Simulation summary

| crystal | space group | case | method | remark | result |
|---|---|---|---|---|---|
| w-AlN | - | interstitial H complexed with a substitutional Ca impurity at the Al site (H_i–Ca_Al), charge +1, C1 symmetry, local vibrational mode: the 2nd highest of 3, a bend or wag of H across its bond to N | RPBE at r²SCAN's lattice | - | harmonic wavenumber 1024 cm-1 |
| a-GaZnO (Ga:Zn = 5:1) | - | O atom (bonded to 3 Ga and 1 Zn; 3.90 Å from the defect) at interstitial H (charge +1; as a hydroxyl; nearest metals Ga at 2.4 Å, Ga at 2.5 Å, Ga at 2.7 Å, Ga at 3.1 Å and Ga at 3.4 Å) | LAK on r²SCAN geometries | such values missed their lab check; a learned potential made the glass; includes a lasting rearrangement of the glass | quadrupole coupling C_Q of ¹⁷O 3.49 MHz |
| gas-phase dissociative ionization e⁻ + InCl3(OMe2) → InCl2(OMe2) + Cl⁺ + 2 e⁻ | - | - | CCSD(T)//ωB97X-D3(BJ) | not checked against measurements | thermochemical threshold energy at 0 K 16.89 eV |
| amorphous Ga2O3 | - | Ga atom (bonded to 4 O at 1.82 to 1.89 Å), defect-free, quenched sample 5 | HSE06 on r²SCAN geometries | such values missed their lab check; a learned potential made the glass | quadrupole coupling C_Q of ⁷¹Ga 19.6 MHz |
| amorphous Ga-Zn oxide (Ga:Zn = 2:1) | - | O atom (bonded to 2 Ga and 1 Zn at 1.88 to 1.94 Å), defect-free, quenched sample 6 | HSE06 on r²SCAN geometries | such values missed their lab check; a learned potential made the glass | quadrupole coupling C_Q of ¹⁷O 6.37 MHz |
| single In adatom at a square-microfacet (A-type) step on the Ir(111) surface | - | - | transition-state theory on PBEsol with r²SCAN+rVV10's prefactor | the same calculation in r2SCAN+rVV10 missed its lab check on barriers; only a scale, as the barrier is under 3 kT | rate per path of descending the step by a hop (25 °C) 4.2e+11 s⁻¹; rate per path of descending the step by a hop (100 °C) 5e+11 s⁻¹; rate per path of descending the step by a hop (250 °C) 6e+11 s⁻¹; rate per path of descending the step by a hop (400 °C) 6.7e+11 s⁻¹ |
| H elimination from adsorbed SiH2I2 to adsorbed SiHI2 on Si-terminated PtSi(011) (lattice axes b < a < c) carrying 5.1 F/nm² | - | 1.58 nm² cell | harmonic transition-state theory on rev-vdW-DF2 | this method missed its lab check on clean surfaces' barriers; it may split as it lands | log10 of the forward rate constant in s⁻¹ (200 °C) 8.0; log10 of the forward rate constant in s⁻¹ (300 °C) 8.8; log10 of the forward rate constant in s⁻¹ (400 °C) 9.3 |
| β-Si3N4 | - | interstitial Ir (Ir_i), charge +2, spin 1/2, about Ci symmetry, nucleus: Ir with 6 N at 2.26 to 2.54 Å, part of the defect and with the most spin | PBEsol on HSE06 geometries | - | net spin on the atom (in its Voronoi cell) 0.665 electrons |
| theta-Al2O3 | - | diffusion of interstitial Cr, path: the lowest for long-range travel along one line, charge 0 | PBEsol | not checked against measurements | migration barrier 0.07 eV |
| the reaction (CH3)2NNH2* → N(CH3)2* + NH2* on Mo(110) precovered with 2.9 (CH3)3CN per nm² | - | 1.75 nm² cell | rev-vdW-DF2 | this method missed its lab check on clean surfaces' barriers | activation barrier from the adsorbed reactant 0.34 eV |
| Ta2C | P-3m1 | Cr migration by the vacancy mechanism, on Ta's site, paired with a vacancy of Ta | PBEsol on r²SCAN geometries | - | magnetic moment of Cr (at the transition state) 0 μB |
| OH-terminated α-cristobalite SiO2(101) with 4.9 OH nm⁻² as single silanols | - | reaction Ta-O-H* + SiH(NMe2)3 → Ta-O-SiH(NMe2)2* + HNMe2 (next cycle's ligand exchange; following O-H* + TaCl5 → O-TaCl4* + HCl and then O-TaCl4* + H2O → O-TaCl3(OH)* + HCl and then O-TaCl3(OH)* + H2O → O-TaCl2(OH)2* + HCl and then O-TaCl2(OH)2* + H2O → O-TaCl(OH)3* + HCl and then O-TaCl(OH)3* + H2O → O-Ta(OH)4* + HCl; the grafted Ta is bonded to one O and one OH of the surface), 1.63 nm² cell | r²SCAN+rVV10 | this method missed its lab check on barriers; a barrierless path may exist; a higher saddle may lie on the way; the saddle covers only a later part of the step; the saddle covers only part of the step | reverse barrier (from the adsorbed products) 0.54 eV |
| a-InGaZnO4 with OH (reconstructed) + 1.7 HCl nm⁻² | - | recoil ejection of GaCl from the surface, kick along the outward normal to the group GaCl as a whole, which has 3 Ga-O bonds to the surface and whose Ga lies 1.71 Å below the highest atom, 1.16 nm² cell at 0 K, one trajectory after a recoil of 9.045 eV | r²SCAN molecular dynamics | may be off, as the trajectory didn't conserve energy well; a learned potential made the glass | angle of its flight from the normal (as the GaCl(OH)2 comes clear) 60 degrees; kinetic energy of its lateral motion (as the GaCl(OH)2 comes clear) 0.71 eV; kinetic energy of its rotation and vibration (as the GaCl(OH)2 comes clear) 0.65 eV; kinetic energy of the slab (as the GaCl(OH)2 comes clear) 1.34 eV; largest displacement in the slab (as the GaCl(OH)2 comes clear) 1.32 Å |
| Ge-doped MgZnO2 (Pmc2₁), 12.5% Ge_Zn, 2.6×10²¹ cm⁻³ | - | ordered alloy, periodic array of neutral dopants, at the undoped r2SCAN lattice, site symmetry m, no spin-orbit coupling | r²SCAN | not checked against measurements; the host is distorted throughout the cell; another form is close in energy, and other methods may prefer it | calculated mean energy of the lowest impurity band in the gap (above the valence band edge) 0.20 eV; calculated bottom of the lowest impurity band in the gap (above the valence band edge) 0.06 eV; calculated top of the lowest impurity band in the gap (above the valence band edge) 0.29 eV; filling of the lowest impurity band in the gap 100 %; share on Ge of the lowest impurity band in the gap 8 %; share on Ge's neighbors of the lowest impurity band in the gap 22 % |
| amorphous 3:2:1 indium-gallium-zinc oxide | - | Ga atom (bonded to 4 O; 3.26 Å from the defect) at an O vacancy holding two H (charge 0; as two H on metals; the missing O was bonded to 2 In, 1 Ga and 1 Zn; nearest metals Zn at 1.7 Å, Ga at 2.0 Å, In at 2.8 Å, In at 2.8 Å and In at 3.2 Å) | r²SCAN | not checked against measurements; a learned potential made the glass; includes a lasting rearrangement of the glass; with the core hole its sign may differ | initial-state Ga 1s binding-energy shift (relative to its element's mean in the defect-free film) -0.04 eV; initial-state Ga 1s binding-energy shift (relative to the same atom without the defect) -0.38 eV |
| ZrSi2 | Cmcm | C49 structure, axes c < a < b, in tension along [010], other stresses relaxed | RPBE | - | true tensile stress (at 1% tensile strain) 1.41 GPa; true tensile stress (at 2.5% tensile strain) 3.46 GPa; true tensile stress (at 5% tensile strain) 6.67 GPa; true tensile stress (at 7.5% tensile strain) 9.40 GPa; true tensile stress (at 10% tensile strain) 11.8 GPa; true tensile stress (at 12.5% tensile strain) 14.1 GPa |